Calculated properties

SiCl3I adsorbed on Ru/Si-terminated CsCl-type RuSi(110) by detailed balance with unit sticking on rev-vdW-DF2 (remark: this method missed its lab check on binding energies) -> log10(k_des/s⁻¹) at 200 °C 9.5, log10(k_des/s⁻¹) at 300 °C 10.7, log10(k_des/s⁻¹) at 400 °C 11.5
Mo(PhEt)2 adsorbed on Mo(110), PhEt: ethylbenzene by detailed balance with unit sticking on optB88-vdW//rev-vdW-DF2 (remark: the same calculation in rev-vdW-DF2 missed its lab check on binding energies) -> log10(k_des/s⁻¹) at 200 °C -4.5, log10(k_des/s⁻¹) at 300 °C -0.5, log10(k_des/s⁻¹) at 400 °C 2.2
adsorbed O2 on Rh(111) by detailed balance with unit sticking on rev-vdW-DF2 (remark: this method missed its lab check on binding energies; some starts fell apart, so it may be short-lived) -> log10(k_des/s⁻¹) at 200 °C -1.0, log10(k_des/s⁻¹) at 300 °C 2.1, log10(k_des/s⁻¹) at 400 °C 4.2
SiCl3N(CH3)2 on Si-terminated C54-TiSi2(111) by detailed balance with unit sticking on r2SCAN+rVV10//rev-vdW-DF2 (remark: the same calculation in rev-vdW-DF2 missed its lab check on binding energies) -> log10(k_des/s⁻¹) at 200 °C 11.1, log10(k_des/s⁻¹) at 300 °C 12.1, log10(k_des/s⁻¹) at 400 °C 12.8
SiCl3F adspecies on the Si termination of tetragonal WSi2(112) by detailed balance with unit sticking on r2SCAN+rVV10//rev-vdW-DF2 (remark: the same calculation in rev-vdW-DF2 missed its lab check on binding energies) -> log10(k_des/s⁻¹) at 200 °C 12.3, log10(k_des/s⁻¹) at 300 °C 12.9, log10(k_des/s⁻¹) at 400 °C 13.2
SiBr2 adsorbed on the Si-terminated TiSi(210) surface (b < c < a) by detailed balance with unit sticking on rev-vdW-DF2 (remark: this method missed its lab check on binding energies) -> log10(k_des/s⁻¹) at 200 °C -10.9, log10(k_des/s⁻¹) at 300 °C -6.1, log10(k_des/s⁻¹) at 400 °C -2.7
adsorbed CH3CCC(CH3)O on Co/Si-terminated CoSi2(110) by detailed balance with unit sticking on RPBE//rev-vdW-DF2 (remark: the same calculation in rev-vdW-DF2 missed its lab check on binding energies) -> log10(k_des/s⁻¹) at 200 °C 1.9, log10(k_des/s⁻¹) at 300 °C 5.0, log10(k_des/s⁻¹) at 400 °C 7.2
Ir(acac)3 adsorbed on Ir(211), acac: acetylacetonate by detailed balance with unit sticking on optB88-vdW//rev-vdW-DF2 (remark: the same calculation in rev-vdW-DF2 missed its lab check on binding energies) -> log10(k_des/s⁻¹) at 200 °C -13.7, log10(k_des/s⁻¹) at 300 °C -7.6, log10(k_des/s⁻¹) at 400 °C -3.3
H2 adsorbed on Si-terminated IrSi(011) (axes b < a < c) by detailed balance with unit sticking on optB88-vdW//rev-vdW-DF2 (remark: the same calculation in rev-vdW-DF2 missed its lab check on binding energies) -> log10(k_des/s⁻¹) at 200 °C 11.7, log10(k_des/s⁻¹) at 300 °C 11.6, log10(k_des/s⁻¹) at 400 °C 11.6
I2 adsorbed on Al-terminated γ-TiAl(110) by detailed balance with unit sticking on RPBE//rev-vdW-DF2 (remark: the same calculation in rev-vdW-DF2 missed its lab check on binding energies) -> log10(k_des/s⁻¹) at 200 °C 6.4, log10(k_des/s⁻¹) at 300 °C 7.9, log10(k_des/s⁻¹) at 400 °C 8.9
SiH3F adsorbed on Ni-terminated δ-Ni2Si(100) (axes b < a < c) by detailed balance with unit sticking on rev-vdW-DF2 (remark: this method missed its lab check on binding energies) -> log10(k_des/s⁻¹) at 200 °C -2.4, log10(k_des/s⁻¹) at 300 °C 0.8, log10(k_des/s⁻¹) at 400 °C 3.1
HCl adsorbed on the Al-terminated RuAl(100) surface by detailed balance with unit sticking on optB88-vdW//rev-vdW-DF2 (remark: the same calculation in rev-vdW-DF2 missed its lab check on binding energies) -> log10(k_des/s⁻¹) at 200 °C 11.1, log10(k_des/s⁻¹) at 300 °C 11.5, log10(k_des/s⁻¹) at 400 °C 11.9